With LDA, we obtain for the (100) surface of ScGa in Cmcm (7.9 Å film) an electron work function of 3.56 eV. Calculations on ordered Mg0.375Cd0.125Zn0.5O in C2 with SevenNet-0 (machine-learned potential) yield a formation energy from the elements of -1.83 eV per atom. With vdW-DF-cx, we obtain for a neutral S vacancy in Hg2CdS2Se in C2 (24 atoms per supercell, pure elements as reference) (remark: doubtful: it includes the strain energy of another functional's geometry) an energy of formation of 1.82 eV. With PBEsol+DMFT, we obtain for the (100) surface of YRh2As2 in P4/nmm (4.2 Å film) a maximum long-time d-shell magnetic moment in the paramagnetic phase of 0.113 μ_B, a largest instantaneous d-shell moment m_inst of 1.213 μ_B and a m*/m_band of 1.097. With r²SCAN, we obtain for Hg substituting for Cu in CuBC4N4 in P-43m (1 in 4) a lattice constant a of 5.549 Å, a mean distance between the dopant and its 4 nearest neighbours of 2.515 Å and a relative change in volume per atom of 9.277 %. Calculations on the (010) surface of La2NiTiO6 in P21/c (5.5 Å film) with MACE-MPA-0+D3(BJ) (machine-learned potential) yield a specific surface energy of 1.31 J/m². Calculations on an orthorhombic YLaO3(100) slab (t_film = 12.1 Å) with vdW-DF-cx yield a valence band maximum below the vacuum level of 5.05 eV. With LDA, we obtain for a BiSnNi(11-20) slab in R-3m (t_film = 6.4 Å) (remark: doubtful) an electronic density of states near the Fermi level (within about 0.2 eV) of 0.723 states/eV per atom. Calculations on a neutral In vacancy (11-fold site) in In2Cu in I4_1/acd (24-atom cell, Cu-rich growth conditions) with PET-OMat-S (machine-learned potential) yield an energy of formation of 0.82 eV. With r²SCAN, we obtain for a CrTaN(10-10) slab in P31m (t_film = 17.5 Å) (remark: doubtful: a missing or small moment may come from starting with too little spin, or none) a specific surface energy of 2.62 J/m². Calculations on an Y2SiS(100) slab in I4_1/amd (t_film = 11.2 Å) with SevenNet-0 (machine-learned potential) yield a specific surface energy of 0.69 J/m². With HSE06+D3(BJ), we obtain for a sheet of VSn2S4Se2 in C2/m (2 layers) (remark: doubtful: this k-mesh is coarse for a metal) an electron affinity of 6.16 eV. Calculations on Sr10TeSSe8 in Cmmm with MACE-MPA-0 (machine-learned potential) yield a mixing energy relative to Sr5SSe4 and Sr5TeSe4 in the I4/mmm structure of 4.774 meV per atom. Calculations on a PtSbSe(010) slab in Pmn2_1 (t_film = 10.3 Å) with HSE06 yield an electronic density of states near the Fermi level (within about 0.2 eV) of 0.609 states/eV per atom. Calculations on a ZnAg4(001) slab in C2/m (t_film = 9.0 Å) with r2SCAN+SOC yield an electron work function of 4.06 eV. Calculations on a (11-20) surface slab of IrKS2 (approximately 11 Å thick, indexed in the unit cell of the ordered structure) with r²SCAN yield an electron affinity of 2.80 eV. With r2SCAN+SOC, we obtain for a Nb2HfB4(010) slab in Immm (t_film = 8.3 Å) an electronic density of states near the Fermi level (within about 0.2 eV) of 0.522 states/eV per atom. With HSE06, we obtain for a substitutional Cl impurity at the O site (next to 2 Zr) in TaZr2Ba3O9 in P-3m1 (1 in every 18 substituted) (remark: doubtful: it includes the strain energy of another functional's geometry) a ΔE_sub of 4.53 eV. Calculations on Zn3In2Se6 in R3 with PET-OMat-S+D3(BJ) (machine-learned potential) yield a bulk elastic modulus of 42 GPa. With r2SCAN+D3(BJ)-ATM, we obtain for a neutral Pt vacancy in GaPtV6 in Pm-3 (32-atom simulation cell) an electronic density of states near the Fermi level (within about 0.4 eV) of 1.175 states/eV per atom. With HSEsol, we obtain for a neutral Se vacancy (next to 1 Ta and 2 W) in a sheet of WTaS2Se2 (36-atom simulation cell) an electronic density of states near the Fermi level (within about 0.4 eV) of 0.283 states/eV per atom. Calculations on a Ga8Co2Mn(110) slab in Cmmm (t_film = 19.2 Å) with GGA-PBEsol yield an electronic density of states near the Fermi level (within about 0.2 eV) of 0.601 states/eV per atom, a spin polarisation near the Fermi level of -24.22 % and a largest on-site spin moment of 1.623 μ_B. Calculations on AuSn4Sb2 in C2/m with v2-sregTM yield an electronic density of states near the Fermi level (within about 0.2 eV) of 0.392 states/eV per atom. Calculations on Hg3STe2 in Imm2 with Stillinger-Weber (force field) yield a Hill-averaged shear modulus GH of 15.93 GPa, a VRH Young's modulus of 43.07 GPa, a Poisson's ratio (Hill) of 0.352, a longitudinal sound velocity vl (polycrystalline) of 2.940 km s⁻¹, a transverse sound velocity vt of the polycrystalline aggregate of 1.406 km s⁻¹ and a θD^el of 150.6 K. With HISS, we obtain for a substitutional Zn impurity at the Mg site in Ni2LaMgP2 in P-3m1 (1 in every 4 substituted) an electronic density of states near the Fermi level (within about 0.4 eV) of 0.306 states/eV per atom. With r2SCAN+SOC, we obtain for AcNa2SbTe4 in P2/m a calculated largest Eg near the Fermi energy of 0.973 eV and a calculated electronic gap between occupied and empty levels of 0.973 eV. With r²SCAN, we obtain for a neutral F vacancy (site 1 of 3) in InAg5F8 in C2/m (28 atoms per supercell, pure elements as reference) an energy of formation of 3.87 eV. Calculations on Hf substituting for Ti in La3TiSb5 in P63/mcm (1 in 4) with HISS (remark: doubtful) yield an electronic density of states near the Fermi level (within about 0.4 eV) of 0.244 states/eV per atom. With GGA-PBEsol, we obtain for a CoCsF3(11-20) slab in P6_3/mmc (t_film = 9.3 Å) a specific surface energy of 0.25 J/m². Calculations on YMoN3 in C2/c with r²SCAN yield an avg. distance from Y to its 6 NNs of 2.400 Å. Calculations on a neutral As vacancy in a sheet of As2Te3 (35-atom cell) with r²SCAN yield a calculated largest Eg near the Fermi energy of 1.085 eV and a calculated electronic gap between occupied and empty levels of 0.000 eV. Calculations on a Ni3La2Si2(001) slab in C2/m (t_film = 5.9 Å) with GGA-PBEsol yield a specific surface energy of 1.60 J/m².